BaPtIrSi2 (I-4m2, no. 119) by MACE-MPA-0 (machine-learned potential) (remark: doubtful: it relaxed to a cell whose proportions differ from the given one's by over 8%) → Voigt–Reuss–Hill shear modulus 35.31 GPa, VRH Young's modulus 89.50 GPa, c11 141.4 GPa, c12 46.42 GPa, c13 44.07 GPa, c33 66.53 GPa